DD-r²SCANH with spin-orbit coupling predicts that CaBiO2Cl [P21/m] has a calculated E_gap of 5.39 eV.
LDA predicts that Ba6Cd2In [Fmmm] has a ⟨γ⟩_Wulff of 0.42 J m⁻², an area fraction of the dominant facet family in the Wulff shape of 36 %, an equilibrium morphology flatness of 1.546, an elongation of the crystal's equilibrium form of 1.03, an equilibrium morphology sphericity of 0.88 and a 5 nm particle formation energy of -0.133 eV per atom.
r2SCAN predicts that Co₃Fe₂Mn [P3̄m1] has a theoretical density of 8.27 g/cm^3, an energy above the convex hull of competing phases of 0 meV per atom, a cohesive energy of the solid of 4.68 eV per atom and a density of states at the Fermi energy of 0.15 per eV per atom.
r2SCAN gives interstitial sulfur in V₂Zr₂C₃ [C2/m] a binding energy Eb of one inserted S atom of 0.08 eV, a change in cell volume induced by one extra sulfur atom of 13.0 Å³ and a M_tot(host cell + one S atom) − M_tot(host cell) of 0.00 Bohr magnetons.
r²SCAN+rVV10 predicts that PbCaK₂O₄ [P2/m] has a theoretical density of 5.21 g/cm^3, an energy above the convex hull of competing phases of -8 meV per atom and a cohesive energy of the solid of 4.24 eV per atom.
r²SCAN+rVV10 predicts that the (10-11) surface of Hg3SiO2F6 [P-3m1] (atoms: as cut) has an ionization potential (semilocal DFT) of 7.41 eV and an E_vac − E_CBM (semilocal DFT) of 4.96 eV.
r2SCAN gives a neutral aluminum-site vacancy in AlBa₃As₃ [Cmce] a total magnetic moment change ΔM upon vacancy formation of 0.00 Bohr magnetons.
r²SCAN+U gives VCa₂O₃ [P3̄m1] a calculated E_gap of 2.32 eV.
r²SCAN+rVV10 predicts that Al₃RhSc₃Ge₂ [P6̄2m] has a shear modulus μ of 85 GPa and a Young's modulus of elasticity of 204 GPa.
r²SCAN+rVV10 predicts that NbRhTe5 [Cmcm] has a shear modulus μ of 19 GPa and a Young's modulus of elasticity of 49 GPa.
the study of a defect (r²SCAN, against HSE06's band edges) gives silver incorporated on the zinc sublattice in ZnBeGe₂As₄ [I4̄2m] a defect formation energy at mid-gap under the most favorable growth conditions of 1.12 eV.
r²SCAN+rVV10, against HSE06's band edges predicts that Li on Hg's site in HgCd2S3 [Cc] has a donor ionisation energy (EC − ED) of 1.35 eV, an acceptor transition level relative to the valence band maximum of 0.18 eV and a deepest defect energy level (above the VBM or below the CBM, whichever is closer) of 0.18 eV.
r2SCAN predicts that Be₃Co [Immm] (elements: metals) has a lowest formation energy of an AB + BA antisite defect pair of 1.43 eV.
r2SCAN predicts that InAg₃Y₄ [R3̄m] has a mean atomic volume of 24.6 Å³/atom.
r²SCANh gives Zn₁₆HgMg₇S₂₄ [Pm] a calculated E_gap of 3.47 eV.
r2SCAN predicts that Co₄Fe₃ [I4/mmm] has a theoretical density of 8.45 g/cm^3, an energy above the convex hull of competing phases of -1 meV per atom, a cohesive energy of the solid of 4.89 eV per atom and a density of states at the Fermi energy of 0.37 per eV per atom.